1. trigonal intermetallic BaMgAg2In2 in P-3m1: PBEsol mean density of states in a window of roughly ±0.2 eV centred on E_F 0.518 states/eV per atom, Drude ħω_p (rms average over x, y and z) 4.644 eV, in-plane Drude plasma frequency 5.458 eV, free-carrier plasma energy in the c direction 2.261 eV, direction-averaged resistivity scaling figure of merit (ρ_0λ) 16.06 10⁻¹⁶ Ω m², ab-plane ρ × λ 12.04 10⁻¹⁶ Ω m²
2. tetragonal CdCuOS in P4/nmm, (100) in-plane biaxial strain of -1.5%: r2SCAN mean density of states in a window of roughly ±0.2 eV centred on E_F 0.245 states/eV per atom, average in-plane stress (σ_xx + σ_yy)/2 (tensile > 0) -1.610 GPa
3. Mg2RuZn in Imm2: HSE06 mean density of states in a window of roughly ±0.2 eV centred on E_F 0.398 states/eV per atom, Fermi velocity averaged over the Fermi surface 5.685 10⁵ m/s
4. trigonal molybdenum tantalum niobium carbide MoTaNb2C2 in P3m1: PBEsol mean density of states in a window of roughly ±0.2 eV centred on E_F 0.367 states/eV per atom, VRH shear modulus G 126.4 GPa, E_Hill 325.5 GPa, elastic stiffness coefficient c11 464.7 GPa, elastic stiffness coefficient c12 152.2 GPa, elastic stiffness coefficient c13 147.2 GPa
5. tetragonal intermetallic Mg2Nb2Zr in I4/mmm: HSE06 mean density of states in a window of roughly ±0.2 eV centred on E_F 0.725 states/eV per atom
6. rhombohedral titanium vanadium carbide TiV2C2 in R-3m: SG4 mean density of states in a window of roughly ±0.2 eV centred on E_F 0.356 states/eV per atom
7. trigonal vanadium oxide V2O in P-3m1: PBEsol mean density of states in a window of roughly ±0.2 eV centred on E_F 0.692 states/eV per atom, Fermi velocity averaged over the Fermi surface 2.486 10⁵ m/s
8. tetragonal strontium nickel ruthenium germanide SrNiRuGe2 in I-4m2: HSE06 mean density of states in a window of roughly ±0.2 eV centred on E_F 0.234 states/eV per atom, VRH shear modulus G 59.92 GPa, E_Hill 145.2 GPa, elastic stiffness coefficient c11 192.9 GPa, elastic stiffness coefficient c12 62.68 GPa, elastic stiffness coefficient c13 53.54 GPa
9. monoclinic niobium cadmium bromide NbCdBr4 in C2/m, with the lattice vectors of NbCdI4: LDA mean density of states in a window of roughly ±0.2 eV centred on E_F 0.654 states/eV per atom
10. orthorhombic titanium oxide Ti3O in Cmmm: HSEsol mean density of states in a window of roughly ±0.2 eV centred on E_F 0.389 states/eV per atom, Fermi velocity averaged over the Fermi surface 4.102 10⁵ m/s
11. Mg2Zr2Al in I4/mmm: HSE06 mean density of states in a window of roughly ±0.2 eV centred on E_F 0.546 states/eV per atom
12. hexagonal intermetallic Pd3Zn in P-6m2: r2SCAN mean density of states in a window of roughly ±0.2 eV centred on E_F 0.783 states/eV per atom, Fermi velocity averaged over the Fermi surface 4.018 10⁵ m/s, Drude ħω_p (rms average over x, y and z) 6.018 eV, in-plane Drude plasma frequency 6.326 eV, free-carrier plasma energy in the c direction 5.349 eV, direction-averaged resistivity scaling figure of merit (ρ_0λ) 9.367 10⁻¹⁶ Ω m²